Crystal; Space group; Method; Remark; Formation energy from the elements [eV/atom]
CaTeF6; Fm-3m, no. 225; SevenNet-0 (machine-learned potential); -; -2.7
Cd2SnSiAs4; I-4, no. 82; r2SCAN+D3(BJ)-ATM; -; -0.2
CeLiGe; P63/mmc, no. 194; PET-OMat-S (machine-learned potential); -; -0.6
Y3HfN4; Cmmm, no. 65; r2SCAN+rVV10; doubtful: it includes the strain energy of another functional's geometry; -2.1
FeRh3Al2; P4/mmm, no. 123; DFT-r2SCAN; -; -0.9
NiGaGe; P4/nmm; DFT-HSE06; doubtful: it includes the strain energy of another functional's geometry; -0.3
LaNiGe; P-6m2; PET-OMat-S (machine-learned potential); -; -0.7
Mg2Hg2TeSe3; Fmm2, no. 42; DFT-PBEsol; -; -0.6
NaLiSO4; I-4, no. 82; DFT-PBEsol; -; -1.9
CuGa7; Fm-3m, no. 225; DFT-HSE06; -; 0.1
Ti2VNi; P4/mmm, no. 123; r2SCAN+rVV10; -; -0.2
Na2CdZn3AlGaTe8; P1, no. 1; AM05; doubtful: it includes the strain energy of another functional's geometry; -0.5